Calculated properties

Calculations on a Ga atom (neighbours O at 1.85, 1.85, 1.86 and 1.93 Å; nearest metal Ga at 3.02 Å; 2.45 Å from the defect) at interstitial H (charge +1; as a hydroxyl; nearest metals Ga at 2.5 Å, Zn at 2.7 Å, In at 2.9 Å, Ga at 3.0 Å and In at 3.0 Å) in a-InGaZnO4 at a low density of 5.24 g/cm³ with DFT (r2SCAN) (remark: not checked against measurements; a learned potential made the glass; without the cell's charged background, about 0.2 eV higher per unit of positive charge; with the core hole its sign may differ) yield an initial-state Ga 1s binding energy relative to the average for gallium in the defect-free film of 0.56 eV and an initial-state Ga 1s core-level shift (CLS) from the same atom's binding energy in the pristine structure of 0.52 eV. With DFT-PBEsol, we obtain for the band of the antisymmetric Si-O stretch of O bonded to two Si (one mode per cell) at the reacting site after the step O-H* + Si(nPr)Cl3 → O-Si(nPr)Cl2* + HCl on amorphous SiO2 with 4.1 OH per nm² (1.5 nm² cell) (remark: not checked against measurements; one small patch, and a learned potential made the glass; the product may have lower forms) an absolute IR intensity A per cell (E-field perpendicular to the surface) of 240 km/mol. Calculations on the reaction SiH2I2(g) + SiH4(g) → SiH3SiHI2(g) + H2(g) with transition-state theory with Eckart tunneling on PW6B95-D3(BJ)//ωB97X-D3(BJ) (remark: not checked against measurements) yield a log₁₀[k_∞(100 °C)/(cm³ molec⁻¹ s⁻¹)] of -48.3, a log₁₀[k_∞(200 °C)/(cm³ molec⁻¹ s⁻¹)] of -40.9, a log₁₀[k_∞(300 °C)/(cm³ molec⁻¹ s⁻¹)] of -36.0 and a log₁₀[k_∞(400 °C)/(cm³ molec⁻¹ s⁻¹)] of -32.5. Calculations on trinickel silicide [Pm-3m] (at stoichiometry) with RPBE + transition-state theory with r2SCAN vibrations (remark: the same calculation in r2SCAN missed its lab check on diffusion in compounds; uses lower magnetic states in which it wasn't relaxed) yield an activation energy for net-transport (not tracer) diffusion of Ni at 300 °C of 2.30 eV, a log10 of the mass-transport (non-tracer) diffusion coefficient of Ni in cm²/s at 100 °C of -31.6, a log10 of the mass-transport (non-tracer) diffusion coefficient of Ni in cm²/s at 300 °C of -20.8 and a log10 of the mass-transport (non-tracer) diffusion coefficient of Ni in cm²/s at 400 °C of -17.8. Calculations on an Si2=N• dangling bond near the Si2N2O/Si(001) interface (4.6 Å into the amorphous Si2N2O from interface 1, total charge 0, reaction: N-H → bare N + H on a nearby anion) with RPBE + transition-state theory with a kT/h prefactor (remark: one path at one site in one model; not checked against measurements) yield a base-10 logarithm of the zero-point-corrected forward rate in s⁻¹ at 125 °C of -18.0, a base-10 logarithm of the zero-point-corrected forward rate in s⁻¹ at 400 °C of -5.1, a zero-point-corrected log10 of the reverse reaction rate in s⁻¹ at 125 °C of 6.5 and a zero-point-corrected log10 of the reverse reaction rate in s⁻¹ at 400 °C of 9.3. With hybrid DFT (HSE06), we obtain for B on Si's site next to interstitial H in 4H-SiC [P63mc] (4H polytype, charge -1, spin 1/2, on the hexagonal site of Si, about C3v symmetry, nucleus: Si with 4 C at 1.88 to 1.89 Å, 4.77 Å from the atom with the most spin, mean of 3 alike) (remark: the isotropic part lacks core polarization) an eigenvalue of A(²⁹Si) closest to zero of -9.68 MHz, an intermediate-magnitude principal value of the ²⁹Si hyperfine tensor of -9.95 MHz and a ²⁹Si principal hyperfine coupling constant of largest magnitude of -9.99 MHz. Calculations on dissociative electron attachment to gas-phase Zr(NH2)2 producing Zr(NH2)⁻ and NH2 with CCSD(T)//ωB97X-D3(BJ) (remark: not checked against measurements; a ground state's spin is unsure) yield a thermodynamic threshold energy at 0 K of 3.75 eV. With rev-vdW-DF2, we obtain for decomposition of adsorbed Mo(CO)4 to adsorbed Mo(CO)3 and adsorbed CO on the Mo(110) surface (remark: this method puts whole depositions too far uphill) a ΔE of reaction with adsorbates at infinite separation of -0.28 eV. With RPBE//rev-vdW-DF2, we obtain for CHC* → CH* + C* on N/Ti-terminated TiN(100) an energy barrier for the surface reaction from the adsorbed initial state of 2.50 eV. With optB88-vdW//PBE0-D3(BJ), we obtain for the gas-phase reaction Ni(CH2CHCH2)2 → Ni + CH2CHCH2CH2CHCH2 (remark: not checked against measurements; a ground state's spin is unsure) an enthalpy change for the reaction at 298 K of 348.9 kJ/mol. Calculations on the gas-phase reaction ZnHMe → Zn + CH4 with CCSD(T)//PBE0-D3(BJ) (remark: not checked against measurements) yield a ΔH(298 K) of reaction of -27.0 kJ/mol. Calculations on yttrium-doped wurtzite Al0.75Sc0.25N (16.7% of cation sites) ((0001) monodomain film, in-plane biaxial strain 0%, a single quasi-random Al28Sc12Y8N48 configuration) with r2SCAN+rVV10 (remark: this method missed its lab check) yield a piezoelectric modulus d33,f of a laterally clamped film along the surface normal of 13.05 pm/V. Calculations on rock-salt lutetium monosulfide ((111) surface orientation, in-plane transport direction orthogonal to [10-1], no grain boundaries, purely diffuse surface scattering) with r2SCAN + a Boltzmann size-effect model (remark: not checked against measurements; its bulk resistivity comes from a calculation that missed its lab check; the phonons aren't converged) yield an electrical resistivity at T = 295 K for a square cross-section interconnect line with 5 nm width of 45.2 μΩ-cm, an electrical resistivity at T = 295 K for a square cross-section interconnect line with 10 nm width of 35.1 μΩ-cm and an electrical resistivity at T = 295 K for a square cross-section interconnect line with 20 nm width of 30.4 μΩ-cm. Calculations on CO2(ads) → CO(ads) + O(ads) on the Ru(10-11) surface with r2SCAN+rVV10//rev-vdW-DF2 (remark: not checked against measurements) yield a ΔE of reaction with adsorbates at infinite separation of -1.24 eV. Calculations on the aqueous cleavage of the Si-O bond of Si(OH)2-O in the ring Si(OH)2O(SiH2O)3 (a cluster model of SiO2) by H3PO4 (3 further explicit waters, etchant at 1 mol/L, associative path) with LC-ωPBE-D3(BJ)/SMD//B3LYP-D4 (remark: this method missed its lab check) yield a relative Gibbs energy of the pre-reactive complex (25 °C, separated reactants as zero) of 23.6 kJ/mol, a Gibbs free energy of the first transition state (Si-O bond formation) relative to the separated reactants at 25 °C of 59.4 kJ/mol, a Gibbs free energy of the first intermediate (adduct) relative to the separated reactants at 25 °C of 49.1 kJ/mol, a G(TS2) − G(separated reactants) for H transfer at 25 °C of 68.2 kJ/mol, a G_rel of intermediate 2 (adduct, 25 °C, reference: reactants at infinite separation) of 58.9 kJ/mol and a G(product complex) − G(separated reactants) at 25 °C of 25.3 kJ/mol. Calculations on the gas-phase reaction SbH2Et → SbH3 + C2H4 with transition-state theory on ωB97M-V//PBE0-D3(BJ) (remark: not checked against measurements) yield a log10 of the high-pressure-limit unimolecular rate constant k∞ in s⁻¹ at 200 °C of -15.3, a log10 of the high-pressure-limit unimolecular rate constant k∞ in s⁻¹ at 300 °C of -10.2 and a log10 of the high-pressure-limit unimolecular rate constant k∞ in s⁻¹ at 400 °C of -6.7.